First-principles data

RuNiGe2(100) slab (No. 4), 14.3 Å film; PBE+rVV10L (remark: doubtful: it includes the strain energy of another functional's geometry); surface energy: 1.7 J/m²
LiYS2(11-20) slab (No. 166), 5.8 Å film; PET-OMat-S (machine-learned potential); surface energy: 1.0 J/m²